DFT results

(100)-oriented cubic perovskite NbO$_3$Sr surface [Pm-3m], NbO$_2$-terminated, with SrO beneath
functional: r2SCAN
work function: 2.0 eV